First-principles data

polar orthorhombic (Pca21) Hf0.5Zr0.5O2 with La on 6.25% of the cation sites and compensating vacancies on 1.56% of the O sites, (111) film at +1% biaxial strain, one quasi-random Hf15Zr15La2O63 cell, single domain, axis 1 the long one and 3 along the polarization as counted from fluorite by r²SCAN+rVV10 → piezoelectric tensor component e33 at fixed internal coordinates 0.59 C/m², internal-strain term of e33 -1.99 C/m², C33 (clamped-ion) 411 GPa
Al0.75Sc0.25N (wurtzite), Ga content 8.33% of cation sites, (0001)-oriented film at +2% biaxial strain, single Al32Sc12Ga4N48 special quasirandom structure, monodomain by r²SCAN+rVV10 → piezoelectric tensor component e33 at fixed internal coordinates -0.41 C/m², internal-strain term of e33 3.14 C/m², C33 (clamped-ion) 362 GPa
wurtzite AlN alloyed with Zn and Zr at 4.17% and 4.17% of the cation sites, respectively, zero stress, one Al44Zn2Zr2N48 special quasirandom structure (SQS), single-domain by r²SCAN+rVV10 → piezoelectric tensor component e33 at fixed internal coordinates -0.49 C/m², internal-strain term of e33 2.14 C/m², C33 (clamped-ion) 456 GPa
wurtzite Al0.75Sc0.25N doped with Si (18.8% of cation sites), charge-compensated by cation vacancies (6.25% of cation sites), zero stress, one Al24Sc12Si9N48 special quasirandom structure (SQS), single-domain by r²SCAN+rVV10 → piezoelectric tensor component e33 at fixed internal coordinates -0.41 C/m², internal-strain term of e33 3.14 C/m², C33 (clamped-ion) 400 GPa
wurtzite AlN alloyed with Mg and Si at 12.5% and 12.5% of the cation sites, respectively, zero stress, one Al36Mg6Si6N48 special quasirandom structure (SQS), single-domain by r²SCAN+rVV10 → piezoelectric tensor component e33 at fixed internal coordinates -0.41 C/m², internal-strain term of e33 1.89 C/m², C33 (clamped-ion) 468 GPa
ZrO2 (polar orthorhombic Pca2₁) doped with Sc on 6.25% of the cation sublattice and charge-balanced by vacancies on 1.56% of O sites, (001) thin film under 0% epitaxial strain, equal biaxial, one Zr30Sc2O63 SQS supercell, single-domain, Cartesian 1 along the longest lattice vector of the polar cell, 3 along +P with fluorite as the zero of polarization by r²SCAN+rVV10 → piezoelectric tensor component e33 at fixed internal coordinates 0.62 C/m², internal-strain term of e33 -2.05 C/m², C33 (clamped-ion) 420 GPa
wurtzite AlN with Mg on 4.17% of the cation sites and O on 4.17% of the anion sites, stress-free, one quasi-random Al46Mg2N46O2 cell, single domain by r²SCAN+rVV10 → piezoelectric tensor component e33 at fixed internal coordinates -0.41 C/m², internal-strain term of e33 1.97 C/m², C33 (clamped-ion) 459 GPa
wurtzite AlN with Be on 4.17% of the cation sites and Ge on 4.17% of the cation sites, stress-free, one quasi-random Al44Be2Ge2N48 cell, single domain by r²SCAN+rVV10 → piezoelectric tensor component e33 at fixed internal coordinates -0.45 C/m², internal-strain term of e33 1.89 C/m², C33 (clamped-ion) 478 GPa
wurtzite AlN alloyed with Mg and Sn at 16.7% and 16.7% of the cation sites, respectively, zero stress, one Al32Mg8Sn8N48 special quasirandom structure (SQS), single-domain by r²SCAN+rVV10 → piezoelectric tensor component e33 at fixed internal coordinates -0.43 C/m², internal-strain term of e33 1.99 C/m², C33 (clamped-ion) 419 GPa
wurtzite GaN with Zn on 16.7% of the cation sites and Zr on 16.7% of the cation sites, (0001) film at -2% biaxial strain, one quasi-random Ga32Zn8Zr8N48 cell, single domain by r²SCAN+rVV10 → piezoelectric tensor component e33 at fixed internal coordinates -1.03 C/m², internal-strain term of e33 2.25 C/m², C33 (clamped-ion) 426 GPa
polar orthorhombic (Pca21) Hf0.5Zr0.5O2 with Y on 6.25% of the cation sites and compensating vacancies on 1.56% of the O sites, (111) film at -1% biaxial strain, one quasi-random Hf15Zr15Y2O63 cell, single domain, axis 1 the long one and 3 along the polarization as counted from fluorite by r²SCAN+rVV10 → piezoelectric tensor component e33 at fixed internal coordinates 0.60 C/m², internal-strain term of e33 -2.13 C/m², C33 (clamped-ion) 440 GPa
polar orthorhombic (Pca21) Hf0.5Zr0.5O2 with Sn on 6.25% of the cation sites, (001) thin film under +2% epitaxial strain, equal biaxial, one Hf15Zr15Sn2O64 SQS supercell, single-domain, Cartesian 1 along the longest lattice vector of the polar cell, 3 along +P with fluorite as the zero of polarization by r²SCAN+rVV10 → piezoelectric tensor component e33 at fixed internal coordinates 0.56 C/m², internal-strain term of e33 -2.98 C/m², C33 (clamped-ion) 420 GPa
HfO2 (polar orthorhombic Pca2₁) doped with In on 6.25% of the cation sublattice and charge-balanced by vacancies on 1.56% of O sites, (001) thin film under +2% epitaxial strain, equal biaxial, one Hf30In2O63 SQS supercell, single-domain, Cartesian 1 along the longest lattice vector of the polar cell, 3 along +P with fluorite as the zero of polarization by r²SCAN+rVV10 → piezoelectric tensor component e33 at fixed internal coordinates 0.53 C/m², internal-strain term of e33 -2.33 C/m², C33 (clamped-ion) 430 GPa
Hf0.5Zr0.5O2 (polar orthorhombic Pca2₁) doped with Mn on 9.38% of the cation sublattice and charge-balanced by vacancies on 4.69% of O sites, mechanically free, single Zr15Hf14Mn3O61 SQS, monodomain, long axis as 1, polarization as 3, sign of P taken from the fluorite reference by r²SCAN+rVV10 → piezoelectric tensor component e33 at fixed internal coordinates 0.53 C/m², internal-strain term of e33 -1.64 C/m², C33 (clamped-ion) 422 GPa
wurtzite GaN with Sc on 25% of the cation sites, (0001) film at -2% biaxial strain, one quasi-random Ga36Sc12N48 cell, single domain by r²SCAN+rVV10 → piezoelectric tensor component e33 at fixed internal coordinates -0.99 C/m², internal-strain term of e33 1.97 C/m², C33 (clamped-ion) 411 GPa
wurtzite AlN alloyed with Ca and Ge at 16.7% and 16.7% of the cation sites, respectively, zero stress, one Al32Ca8Ge8N48 special quasirandom structure (SQS), single-domain by r²SCAN+rVV10 → piezoelectric tensor component e33 at fixed internal coordinates -0.50 C/m², internal-strain term of e33 1.65 C/m², C33 (clamped-ion) 409 GPa
wurtzite AlN alloyed with B and Gd at 16.7% and 16.7% of the cation sites, respectively, zero stress, one Al32B8Gd8N48 special quasirandom structure (SQS), single-domain by r²SCAN+rVV10 → piezoelectric tensor component e33 at fixed internal coordinates -0.47 C/m², internal-strain term of e33 2.08 C/m², C33 (clamped-ion) 443 GPa
wurtzite GaN with Mg on 16.7% of the cation sites and Hf on 16.7% of the cation sites, (0001) film at +2% biaxial strain, one quasi-random Ga32Mg8Hf8N48 cell, single domain by r²SCAN+rVV10 → piezoelectric tensor component e33 at fixed internal coordinates -0.66 C/m², internal-strain term of e33 3.00 C/m², C33 (clamped-ion) 365 GPa
wurtzite Al0.67Sc0.33N with substitutional Be on 18.8% of cations, charge-compensated by N vacancies on 6.25% of the N sublattice, zero stress, one Al23Sc16Be9N45 special quasirandom structure (SQS), single-domain by r²SCAN+rVV10 → piezoelectric tensor component e33 at fixed internal coordinates -0.26 C/m², internal-strain term of e33 2.97 C/m², C33 (clamped-ion) 331 GPa
wurtzite AlN alloyed with Zn and Zr at 12.5% and 12.5% of the cation sites, respectively, zero stress, one Al36Zn6Zr6N48 special quasirandom structure (SQS), single-domain by r²SCAN+rVV10 → piezoelectric tensor component e33 at fixed internal coordinates -0.55 C/m², internal-strain term of e33 2.73 C/m², C33 (clamped-ion) 418 GPa
Ga0.75Sc0.25N (wurtzite), Lu content 16.7% of cation sites, zero stress, one Ga28Sc12Lu8N48 special quasirandom structure (SQS), single-domain by r²SCAN+rVV10 → piezoelectric tensor component e33 at fixed internal coordinates -0.79 C/m², internal-strain term of e33 3.09 C/m², C33 (clamped-ion) 333 GPa
Hf0.5Zr0.5O2 (polar orthorhombic Pca2₁) doped with Er on 6.25% of the cation sublattice and charge-balanced by vacancies on 1.56% of O sites, (001) thin film under 0% epitaxial strain, equal biaxial, one Hf15Zr15Er2O63 SQS supercell, single-domain, Cartesian 1 along the longest lattice vector of the polar cell, 3 along +P with fluorite as the zero of polarization by r²SCAN+rVV10 → piezoelectric tensor component e33 at fixed internal coordinates 0.60 C/m², internal-strain term of e33 -2.00 C/m², C33 (clamped-ion) 430 GPa
wurtzite AlN with Mg on 16.7% of the cation sites and Si on 16.7% of the cation sites, (0001) film at -3% biaxial strain, one quasi-random Al32Mg8Si8N48 cell, single domain by r²SCAN+rVV10 → piezoelectric tensor component e33 at fixed internal coordinates -0.55 C/m², internal-strain term of e33 1.48 C/m², C33 (clamped-ion) 531 GPa
HfO2:(La,Ta) in the polar Pca2₁ phase, on 6.25% and 6.25% of cation sites respectively, (001) thin film under +2% epitaxial strain, equal biaxial, one Hf28La2Ta2O64 SQS supercell, single-domain, Cartesian 1 along the longest lattice vector of the polar cell, 3 along +P with fluorite as the zero of polarization by r²SCAN+rVV10 → piezoelectric tensor component e33 at fixed internal coordinates 0.57 C/m², internal-strain term of e33 -2.92 C/m², C33 (clamped-ion) 426 GPa
ZrO2 (polar orthorhombic Pca2₁) doped with Mg on 6.25% of the cation sublattice and charge-balanced by vacancies on 3.12% of O sites, (001) thin film under 0% epitaxial strain, equal biaxial, one Zr30Mg2O62 SQS supercell, single-domain, Cartesian 1 along the longest lattice vector of the polar cell, 3 along +P with fluorite as the zero of polarization by r²SCAN+rVV10 (remark: the polar phase is strongly distorted) → piezoelectric tensor component e33 at fixed internal coordinates 0.48 C/m², internal-strain term of e33 -0.80 C/m², C33 (clamped-ion) 433 GPa
HfO2:(Sc,W) in the polar Pca2₁ phase, on 6.25% and 3.12% of cation sites respectively, mechanically free, single Hf29Sc2WO64 SQS, monodomain, long axis as 1, polarization as 3, sign of P taken from the fluorite reference by r²SCAN+rVV10 → piezoelectric tensor component e33 at fixed internal coordinates 0.62 C/m², internal-strain term of e33 -2.07 C/m², C33 (clamped-ion) 454 GPa
wurtzite AlN with Si on 6.25% of the cation sites and compensating vacancies on 2.08% of the cation sites, (0001) film at +3% biaxial strain, one quasi-random Al44Si3N48 cell, single domain by r²SCAN+rVV10 → piezoelectric tensor component e33 at fixed internal coordinates -0.28 C/m², internal-strain term of e33 2.42 C/m², C33 (clamped-ion) 423 GPa
wurtzite GaN alloyed with Ca and Ti at 8.33% and 8.33% of the cation sites, respectively, (0001)-oriented film at -2% biaxial strain, single Ga40Ca4Ti4N48 special quasirandom structure, monodomain by r²SCAN+rVV10 → piezoelectric tensor component e33 at fixed internal coordinates -0.97 C/m², internal-strain term of e33 1.81 C/m², C33 (clamped-ion) 438 GPa
polar orthorhombic (Pca21) ZrO2 with Ga on 6.25% of the cation sites and F on 3.12% of the anion sites, mechanically free, single Zr30Ga2O62F2 SQS, monodomain, long axis as 1, polarization as 3, sign of P taken from the fluorite reference by r²SCAN+rVV10 → piezoelectric tensor component e33 at fixed internal coordinates 0.61 C/m², internal-strain term of e33 -2.30 C/m², C33 (clamped-ion) 428 GPa
wurtzite AlN alloyed with Ca and Sn at 8.33% and 8.33% of the cation sites, respectively, zero stress, one Al40Ca4Sn4N48 special quasirandom structure (SQS), single-domain by r²SCAN+rVV10 → piezoelectric tensor component e33 at fixed internal coordinates -0.43 C/m², internal-strain term of e33 1.94 C/m², C33 (clamped-ion) 425 GPa
GaN (wurtzite), La content 33.3% of cation sites, (0001)-oriented film at 0% biaxial strain, single Ga32La16N48 special quasirandom structure, monodomain by r²SCAN+rVV10 → piezoelectric tensor component e33 at fixed internal coordinates -1.01 C/m², internal-strain term of e33 2.06 C/m², C33 (clamped-ion) 308 GPa
wurtzite Al0.67Sc0.33N with Ca on 4.17% of the cation sites and O on 4.17% of the anion sites, stress-free, one quasi-random Al30Sc16Ca2N46O2 cell, single domain by r²SCAN+rVV10 → piezoelectric tensor component e33 at fixed internal coordinates -0.43 C/m², internal-strain term of e33 3.32 C/m², C33 (clamped-ion) 346 GPa